{"formula": "ordered In0.5Al0.5Se", "sg": "P-6m2", "xc": "DFT-r2SCAN", "density [g/cm³]": 4.39, "cohesive energy [eV/atom]": 3.50}
{"formula": "BaOsH8", "sg": "I-4m2", "xc": "DFT-r2SCAN", "volume [Å³/atom]": 10.6}
{"formula": "Rb2AuI", "sg": "P4/mmm", "xc": "DFT-r2SCAN", "volume [Å³/atom]": 39.2}
{"formula": "tetragonal γ-LiAlO2", "xc": "DD-RSH-CAM", "calculated band gap [eV]": 9.14}
{"formula": "Rb3Co3F14", "sg": "P-1", "xc": "r²SCAN+U", "formation energy [eV/atom]": -2.33}
{"formula": "Cu5Te2", "sg": "R-3m", "xc": "rev-vdW-DF2", "volume [Å³/atom]": 17.5}
{"formula": "Dy6O8(O2)", "sg": "C2/m", "xc": "DFT-r2SCAN", "density [g/cm³]": 8.90, "energy above competing phases [meV/atom]": 54}
{"formula": "BaCrH8", "sg": "I-4m2", "xc": "DFT-r2SCAN", "magnetic moment [μB/atom]": 0.00}
{"formula": "Tl2PbOF2", "sg": "P4/nmm", "xc": "r²SCAN+rVV10", "volume [Å³/atom]": 21.0}
{"formula": "RbGa2NbO6", "sg": "P6322", "xc": "r²SCAN+rVV10", "density [g/cm³]": 4.40, "cohesive energy [eV/atom]": 5.37}
{"formula": "(POCl3)(Cl2)", "sg": "Cm", "xc": "r²SCAN+D4", "volume [Å³/atom]": 28.0}
{"formula": "Zr3InC", "sg": "Pm-3m", "xc": "DFT-r2SCAN", "density [g/cm³]": 6.98, "energy above competing phases [meV/atom]": 37, "cohesive energy [eV/atom]": 6.06, "states at Fermi level [per eV per atom]": 0.45}
{"formula": "CuNbW2S6", "sg": "C2", "xc": "DFT-PBE", "formation energy [eV/atom]": -0.79}
{"formula": "Ti3Cu", "sg": "Pm-3n", "xc": "DFT-PBE", "bulk modulus [GPa]": 122}
{"formula": "NdHg", "sg": "Pm-3m", "xc": "DFT-r2SCAN", "remark": "4f moments left out", "magnetic moment [μB/atom]": 0.23}
{"formula": "La2MgAl", "sg": "Fm-3m", "xc": "DFT-r2SCAN", "volume [Å³/atom]": 29.2}